PBE+D3 predicts that Janus SnSSe (P3m1) has a cell volume per atom of 24.9 Å³ per atom.
MACE-MPA-0 (machine-learned potential) gives V2NbSi6 (C222) a cell volume per atom of 13.3 Å³ per atom.
PBEsol predicts that Al2GaLa2As (Imm2) (+1.6% biaxial strain in the (001) plane) has a lattice constant a of 4.397 angstrom, a cell length b of 4.411 angstrom, a c-axis length of 14.56 angstrom, a density of 5.604 g/cm^3, a ⟨dNN⟩ of 2.720 angstrom and a minimum first-shell coordination distance d_min of As of 2.471 angstrom.
LDA predicts that ZrSrI2 (P-3m1) (remark: doubtful: it includes the strain energy of another functional's geometry) has a formation energy per atom of -1.02 eV/atom.